Simulation summary

| Crystal | Space group | Theory | Average Ac Bader charge [e] | Average H Bader charge [e] | Average At Bader charge [e] |
|---|---|---|---|---|---|
| Ac1 At1 H2 | P-3m1 | r²SCAN+rVV10 | 1.98 | -0.68 | -0.62 |